dielectric-dependent r²SCAN hybrid on r²SCAN geometries run on SiC (F-43m, #216), Sc_Si substitutional defect at a 30° Shockley partial with C core, Burgers vector 1/6⟨112⟩, line along ⟨110⟩, glide plane (111), core structure: glide set, with its core atoms paired along the line, one defect per 12.3 Å of line (remark: the same calculation in r2SCAN missed its lab check in Si) finished: dislocation binding energy of the defect with charge -1, positive if attractive = 1.27 eV
HSE06 on r²SCAN geometries run on CdTe (F-43m, #216), Na interstitial at the Te-terminated core of the Frank partial dislocation of interstitial character, b = 1/3⟨111⟩, ξ = ⟨110⟩, SF plane (111), best core geometry from the search, supercell length 18.5 Å per defect along the line (remark: the same calculation in r2SCAN missed its lab check in Si; the clean core has a lower form, which was corrected for; includes the potential of a charged line, which depends on the cell) finished: dislocation binding energy of the defect with charge +1, positive if attractive = 0.92 eV
HSE06 on r²SCAN geometries run on GaN (P63mc), interstitial O at the threading edge (a-type) dislocation, Burgers vector 1/3⟨11-20⟩, line along [0001], glide plane (1-100), core structure: 5/7 ring, one defect per 10.4 Å of line (remark: the same calculation in r2SCAN missed its lab check in Si) finished: Eb to the dislocation (Eb > 0 attractive), EF − E_VBM = 1.6 eV = 4.07 eV, Eb to the dislocation (Eb > 0 attractive), EF − E_VBM = 2.8 eV = 4.12 eV
r2SCAN run on GaP (F-43m), Mg on Ga's site at the P core of the Lomer edge dislocation, Burgers vector 1/2⟨110⟩, line along ⟨110⟩, glide plane (001), core structure: 5/7 ring, one defect per 15.4 Å of line (remark: this method missed its lab check in Si; includes the potential of a charged line, which depends on the cell; the crystal between the cell's cores is strongly sheared) finished: Eb to the dislocation (Eb > 0 attractive), EF − E_VBM = 0.34 eV = 1.36 eV, Eb to the dislocation (Eb > 0 attractive), EF − E_VBM = 1.14 eV = 1.36 eV
dielectric-dependent r²SCAN hybrid on r²SCAN geometries run on GaAs (F-43m, #216), Ni_i at the Ga core of the Lomer edge dislocation, Burgers vector 1/2⟨110⟩, line along ⟨110⟩, glide plane (001), core structure: 5/7 ring, one defect per 16.0 Å of line (remark: the same calculation in r2SCAN missed its lab check in Si; may be much too strong, as the cell's other dislocations add to the shear; includes the potential of a charged line, which depends on the cell; the crystal between the cell's cores is strongly sheared) finished: Eb to the dislocation, attraction positive, EF − E_VBM = 47% of Eg, q = +1 at the core and 0 in the bulk = 0.59 eV
HSE06 on r²SCAN geometries run on InP (F-43m, #216), H_i at the core of the undissociated screw dislocation, Burgers vector 1/2⟨110⟩, line along ⟨110⟩, core structure: glide set, reconstructed with a double period, one defect per 16.7 Å of line (remark: the same calculation in r2SCAN missed its lab check in Si) finished: Eb to the dislocation (Eb > 0 attractive), EF − E_VBM = 0.55 eV = 1.03 eV, Eb to the dislocation (Eb > 0 attractive), EF − E_VBM = 1.25 eV = 1.46 eV
r2SCAN run on C (Fd-3m), interstitial B at the 30° Shockley partial, Burgers vector 1/6⟨112⟩, line along ⟨110⟩, glide plane (111), core structure: glide set, with its core atoms paired along the line, one defect per 10.1 Å of line (remark: this method missed its lab check in Si; the core shifts or is rebuilt, so it depends on the defects' spacing) finished: Eb to the dislocation (Eb > 0 attractive), EF − E_VBM = 0.07 eV = 6.35 eV, Eb to the dislocation (Eb > 0 attractive), EF − E_VBM = 4.16 eV = 6.62 eV
r2SCAN run on Si (Fd-3m, #227), Ni_i at the core of the undissociated screw dislocation, Burgers vector 1/2⟨110⟩, line along ⟨110⟩, core structure: glide set, reconstructed with a double period, one defect per 15.4 Å of line (remark: this method missed its lab check) finished: Eb to the dislocation (Eb > 0 attractive), EF − E_VBM = 0.21 eV = 0.72 eV, Eb to the dislocation (Eb > 0 attractive), EF − E_VBM = 0.57 eV = 0.72 eV
HSE06 on r²SCAN geometries run on AlAs (F-43m, #216), As on Al's site at the As core of the 30° Shockley partial, Burgers vector 1/6⟨112⟩, line along ⟨110⟩, glide plane (111), core structure: glide set, with its core atoms paired along the line, one defect per 16.1 Å of line (remark: the same calculation in r2SCAN missed its lab check in Si) finished: Eb to the dislocation (Eb > 0 attractive), EF − E_VBM = 0.68 eV = 0.36 eV, Eb to the dislocation (Eb > 0 attractive), EF − E_VBM = 1.34 eV = 0.91 eV
HSE06 on r²SCAN geometries run on AlN (P63mc, #186), Ti replacing Al at a mixed edge–screw threading dislocation with an a+c Burgers vector, 1/3⟨11-23⟩(1-100) slip system, dislocation line along [0001], lowest-energy core configuration found, 1 defect per 10.0 Å of dislocation length (remark: the same calculation in r2SCAN missed its lab check in Si; may not be converged with the cell's size) finished: Eb to the dislocation (Eb > 0 attractive), EF − E_VBM = 1.35 eV = 1.00 eV, Eb to the dislocation (Eb > 0 attractive), EF − E_VBM = 4.15 eV = 2.10 eV
dielectric-dependent r²SCAN hybrid on r²SCAN geometries run on GaSb (F-43m, #216), substitutional Si on the Sb site at the Sb-core 30° Shockley partial, Burgers vector 1/6⟨112⟩, line along ⟨110⟩, glide plane (111), core structure: glide set, with its core atoms paired along the line, one defect per 17.3 Å of line (remark: the same calculation in r2SCAN missed its lab check in Si; includes the potential of a charged line, which depends on the cell; an electronic state is unsure) finished: dislocation binding energy of the defect with charge -1, positive if attractive = 0.24 eV
dielectric-dependent r²SCAN hybrid on r²SCAN geometries run on BAs (F-43m, #216), substitutional C on the As site at the As-core 90° Shockley partial, Burgers vector 1/6⟨112⟩, line along ⟨110⟩, glide plane (111), core structure: glide set, with the double-period reconstruction, one defect per 13.5 Å of line (remark: the same calculation in r2SCAN missed its lab check in Si; includes the potential of a charged line, which depends on the cell) finished: dislocation binding energy of the defect with charge -1, positive if attractive = 1.30 eV
HSE06 on r²SCAN geometries run on ZnO (P63mc, #186), Cd substituting for Zn at an a-type threading edge dislocation (TED), Burgers vector 1/3⟨11-20⟩, line along [0001], glide plane (1-100), core structure: 8 ring, one defect per 10.4 Å of line (remark: the same calculation in r2SCAN missed its lab check in Si) finished: Eb to the dislocation (Eb > 0 attractive), EF − E_VBM = 0.21 eV = 0.89 eV, Eb to the dislocation (Eb > 0 attractive), EF − E_VBM = 2.45 eV = 0.89 eV